{"compound": "SrLaCuSe3(010) surface", "space_group": "P2_1/m, #11", "system": "slab thickness = 6.2 Å", "method": "SG4", "remark": "doubtful: it includes the strain energy of another functional's geometry", "surface energy [J m-2]": 0.75}
{"compound": "ThCr2Si2-type SrRh2As2(100) surface", "system": "slab thickness = 6.0 Å", "method": "HSE06", "remark": "doubtful: it includes the strain energy of another functional's geometry", "surface energy [J m-2]": 1.07}
{"compound": "Au5Zn2(001) surface", "space_group": "C2/c, #15", "system": "slab thickness = 11.0 Å", "method": "vdW-DF2", "remark": "doubtful: it includes the strain energy of another functional's geometry", "surface energy [J m-2]": 0.80}
{"compound": "RbBeF3(001) surface", "space_group": "P2_12_12_1, #19", "system": "slab thickness = 18.8 Å", "method": "r²SCAN", "surface energy [J m-2]": 0.16}
{"compound": "TiVZn4(110) surface", "space_group": "P4/mmm, #123", "system": "slab thickness = 3.8 Å", "method": "r²SCAN", "remark": "doubtful", "surface energy [J m-2]": 1.49}
{"compound": "PtNiF2(11-20) surface", "space_group": "R-3m, #166", "system": "slab thickness = 7.0 Å", "method": "r2SCAN+rVV10", "surface energy [J m-2]": 1.04}
{"compound": "CuAl5(101) surface", "space_group": "P4/mmm, #123", "system": "slab thickness = 8.2 Å", "method": "HISS", "remark": "doubtful: it includes the strain energy of another functional's geometry", "surface energy [J m-2]": 1.16}
{"compound": "La2In(001) surface", "space_group": "Pnma, #62", "system": "slab thickness = 19.5 Å", "method": "r²SCAN", "remark": "doubtful: it includes the strain energy of another functional's geometry", "surface energy [J m-2]": 0.92}